At the DFT (r2SCAN) level, Ni2B (Immm) (at 4 GPa) shows a calculated density of 7.742 g cm⁻³, a nearest-neighbor distance averaged over all atoms of 2.073 angstrom and a mean distance d_avg of the 3 nearest atoms from the Ni site of 2.074 angstrom. In the lab, Ni2B (I4/mcm) at ambient pressure shows a density of 7.9 g/cm³ (298 K). According to DFT (PBEsol), Zr₂Nb₄TaMoGe₄ (I4mm, no. 107) has a calculated density of 9.015 g cm⁻³, a nearest-neighbor distance averaged over all atoms of 2.678 angstrom, an a-axis length of 5.305 angstrom, a c-axis lattice parameter of 14.68 angstrom and a mean distance d_avg of the 8 nearest atoms from the Nb site of 2.697 angstrom. According to rev-vdW-DF2, W₂VTaS₈ (Imm2, no. 44) has a calculated density of 6.534 g cm⁻³, a nearest-neighbor distance averaged over all atoms of 2.404 angstrom, an a-axis length of 3.209 angstrom, a unit cell dimension b of 24.43 angstrom, a c-axis lattice parameter of 5.551 angstrom and a mean distance d_avg of the 6 nearest atoms from the Ta site of 2.441 angstrom. According to DFT (r2SCAN), Nb₃VSe₁₀ (Pm, no. 6) has a calculated density of 4.736 g cm⁻³, a nearest-neighbor distance averaged over all atoms of 2.417 angstrom, an a-axis length of 6.719 angstrom, a unit cell dimension b of 4.084 angstrom, a c-axis lattice parameter of 14.31 angstrom and a cell angle beta (conventional cell) of 91.51 degrees.